Simulation summary

[r²SCAN] C8Nb3Ta5 (space group R-3m), substitutional O impurity at the C site (O_{C}) (site 1 of 4), 4.17% O: lattice constant a = 3.165 Å, cell parameter along the c axis = 62.01 Å, avg. dopant–NN distance (6 neighbors) = 2.398 Å, per-atom volume change ΔV/V_0 = 0.348 %
[BLYP] orthorhombic LaInO3 (space group Pnma), As substituting for O (3-fold site), 1 in 24: cell spin magnetic moment = 1 μB, maximum local spin moment = 0.504 μB
[DFT-LDA] Bi2O10Se3 (space group C2/c), substitutional Ni impurity at the Se site (Ni_{Se}) (3-fold site), 1 in 6 (remark: doubtful: it includes the strain energy of another functional's geometry): substitution energy E_sub = 3.07 eV
[TASK] Br2Sr2Te (space group R-3m), isolated sheet, 2 layers (remark: doubtful: the result may owe much to the strain of another method's geometry): calculated band gap E_g = 4.42 eV
[GGA-PBEsol] D019 Al3Ti, neutral vacant Ti site (Va_{Ti}), 48-atom cell, Al-rich: E_f = -0.14 eV
[GGA-PBEsol] Pt3SSe3Te2 (space group Cm), (010) slab, 3.9 Å film: surface energy = 0.54 J/m²
[GGA-PBEsol] AsNbP2Ta2 (space group Amm2), (010) slab, 5.0 Å film: surface energy = 2.63 J/m²
[LDA (VWN)] Ag8Al3 (space group C2/m), (001) slab, 10.1 Å film (remark: doubtful: it includes the strain energy of another functional's geometry): surface energy = 1.43 J/m²
[GGA-PBEsol] ScSnY (space group P4/nmm) (remark: without LO-TO splitting): highest-frequency Γ mode without LO–TO splitting = 238 cm⁻¹
[GGA-PBEsol] Al4Cu5Ni (space group P3m1): electronic DOS in a window of about ±0.4 eV centered on the Fermi energy = 0.501 states/eV per atom, Voigt–Reuss–Hill shear modulus = 45.81 GPa, modulus of elasticity (Hill average) = 122.1 GPa, single-crystal elastic constant C11 = 196.7 GPa, single-crystal elastic constant C12 = 101.6 GPa, single-crystal elastic constant C13 = 74.31 GPa
[PBEsol+SOC] L21 Cu2GdIn, (110) slab, 7.0 Å film: calculated band gap E_g = 0.00 eV
[vdW-DF-C09] N4Ti4V (space group I4/m), (001) slab, 8.4 Å film (remark: doubtful: it includes the strain energy of another functional's geometry): surface energy = 2.11 J/m²